formula & case & theory & remark & total energy relative to the ferroelectric orthorhombic phase (Pca21) [meV per formula unit] \\
\hline
monoclinic P21/c HfO$_{2}$ with uncompensated V_O on 6.25% of the O sites & fully relaxed Hf$_{32}$O$_{60}$ supercell & DFT-LDA & not checked against measurements & -38.9 \\
Hf$_{0.5}$Zr$_{0.5}$O$_{2}$:Mn (6.25 cat%) in the monoclinic P21/c phase with compensating V_O on 3.12% of sites & σ = 0, single SQS configuration, Hf$_{15}$Zr$_{15}$Mn$_{2}$O$_{62}$ & GGA-PBEsol & not checked against measurements & -52.6 \\